First-principles data

* 4H-SiC (P63mc), Ag on Si's site, 4H polytype, charge 0, spin 3/2, on the hexagonal site of Si, about C3v symmetry, nucleus: Si with 4 C at 1.88 to 1.89 Å, 6.18 Å from the atom with the most spin, mean of 3 alike: DD-PBE0 on HSE06 geometries (remark: the isotropic part lacks core polarization) isotropic hyperfine interaction with the ²⁹Si nucleus -0.83 MHz, ²⁹Si anisotropic hyperfine parameter b (with A∥ = a + 2b) -0.31 MHz
* diamond cubic Si (Fd-3m), Zn on Si's site next to interstitial Co, charge 0, spin 1/2, about Cs symmetry, nucleus: Si with 4 Si at 2.36 to 2.39 Å and 1 Co at 2.84 Å, 2.84 Å from the atom with the most spin: HSE (remark: the ground state is unsure; may be spin-contaminated; the isotropic part lacks core polarization) isotropic hyperfine interaction with the ²⁹Si nucleus -19.2 MHz, ²⁹Si anisotropic hyperfine parameter b (with A∥ = a + 2b) -1.12 MHz
* low quartz (SiO$_2$), defect pair of a hafnium-on-silicon substitution and a boron-on-silicon substitution (HfSi–BSi), charge 0, spin 1/2, about C1 symmetry, nucleus: Si with 4 O at 1.61 to 1.63 Å, 3.89 Å from the atom with the most spin: PBEsol on HSE06 geometries (remark: the isotropic part lacks core polarization) isotropic hyperfine interaction with the ²⁹Si nucleus 1.30 MHz, ²⁹Si anisotropic hyperfine parameter b (with A∥ = a + 2b) -0.17 MHz